DFT results

Formula & Symmetry & Case & observed & Theory & Remark & Result \\
\hline
ordered Sn$_{0.875}$Ge$_{0.125}$O & Cm, No. 8 & - & - & rSCAN & doubtful: it includes the strain energy of another functional's geometry & E$_{f}$ -1.25 eV per atom \\
AgCu$_{5}$Sn$_{2}$ & Pm, No. 6 & uniaxial [100] strain of +1.5%, laterally clamped & - & DFT (LDA) & - & theoretical VBM–CBM gap 0.00 eV \\
ordered Cd$_{0.75}$Zn$_{0.25}$Se & Pm, No. 6 & - & - & Stillinger-Weber (force field) & - & shear modulus (VRH average) 31.33 GPa; E$_{VRH}$ 79.46 GPa; ν$_{VRH}$ 0.268; polycrystalline longitudinal elastic wave velocity v$_{l}$ 4.182 km s⁻¹; shear sound speed (polycrystalline) 2.354 km s⁻¹; Debye temperature from elastic wave velocities 261.9 K \\
MgHf$_{2}$O$_{5}$ & Cmcm, No. 63 & pressure: 2.5 GPa & - & DFT (LDA) & - & m$_{e}$* 1.53 m_e \\
Mn$_{3}$S$_{2}$Se & I$\bar{4}$m2, No. 119 & FM spin arrangement & - & LAK & - & theoretical VBM–CBM gap 0.92 eV \\
La$_{2}$SSe$_{2}$ & P$\bar{6}$m2, No. 187 & under biaxial strain of -1.5% in the (10$\bar{1}$0) plane, other dimensions fixed & - & DFT-r2SCAN & - & elastic strain energy 5.714 meV atom⁻¹; half-trace of the in-plane stress tensor (compression negative) -1.764 GPa \\
hexagonal GeSb4Te7 & P-3m1 & - & formation enthalpy = -135.32 kJ/mol, or -0.11687 eV/atom (layered tetradymite-like, 298 K, silver-saturated, extrapolated from 455-505 K, EMF of galvanic cells) & rVV10 & - & E$_{f}$ -0.12 eV per atom \\
hexagonal La$_{2}$O$_{3}$ & - & - & band gap = 5.5 eV & HSE06@PBE & - & theoretical VBM–CBM gap 5.72 eV \\
Cd3Hg2Se5 & I-4m2 & -3.6% biaxial strain in the (110) plane & - & PET-OMat-S (machine-learned potential) & - & elastic strain energy 10.56 meV atom⁻¹; half-trace of the in-plane stress tensor (compression negative) -1.571 GPa \\
AuCo4GaS8 & F-43m & - & - & PET-OMat-S (machine-learned potential) & - & polycrystalline longitudinal elastic wave velocity v$_{l}$ 5.688 km s⁻¹; shear sound speed (polycrystalline) 3.102 km s⁻¹; Debye temperature from elastic wave velocities 406.1 K \\
ReNiGe & F$\bar{4}$3m, No. 216 & - & - & DFT-PBE & - & density of electronic states g(E) within roughly 0.2 eV on either side of the Fermi level 1.512 states/eV per atom; mean magnitude of the group velocity on the Fermi surface 1.618 10⁵ m/s; near-E$_{F}$ spin polarization -35.42 %; highest spin magnetic moment among all atomic sites 0.706 μ_B \\
MnCoSeTe & P3m1, No. 156 & ε_[0001] = +1.5%, uniaxial & - & DFT-PBEsol & - & cell volume per atom 17.0 Å³ per atom \\